* N10Sc9Zn [P-3m1]: r2SCAN, with a core hole mean Sc 2p3/2 binding energy with a core hole 397.84 eV, range of the Sc 2p3/2 binding energies over the sites 0.89 eV